Simulation summary

| Crystal | System | Functional | Remark | Result |
|---|---|---|---|---|
| OH-terminated amorphous HfO2 (6.7 OH nm⁻²) | reaction O-[C2H6ClSi]* + HfCl4 → O-HfCl3* + [C2H6ClSi]Cl at a full inhibitor layer of dichlorodimethylsilane (bound by SiMe2Cl2 + H* → SiC2H6Cl* + HCl; 3.3 per nm²), less one molecule per cell,, in-plane cell area 1.19 nm² | r2SCAN+rVV10 | not checked against measurements; an unconfirmed saddle; one patch of a glass that a learned potential made | transition-state energy relative to the separated reactants 0.71 eV; reaction barrier from the adsorbed state 1.93 eV |
| methylated a-SiO2 (SiOCH model) with 2.8 Si-CH3 and 1.4 OH per nm² | HCl adsorbed on a full inhibitor layer of acetic acid (bound by AcOH + OH* → C2H3O2* + H2O; 0.7 per nm²), in-plane cell area 1.45 nm² | transition-state theory on HSE06-D3(BJ)//r2SCAN+rVV10 | r2SCAN+rVV10 missed its lab check on layers' densities and losses; one patch of a glass that a learned potential made; the slab may have a lower form | Arrhenius activation energy for molecular desorption (250 °C) 0.31 eV; log10(k_des/s⁻¹) for molecular desorption at 150 °C 11.0; log10(k_des/s⁻¹) for molecular desorption at 250 °C 11.7; log10(k_des/s⁻¹) for molecular desorption at 350 °C 12.2; log10(k_des/s⁻¹) for molecular desorption at 450 °C 12.5 |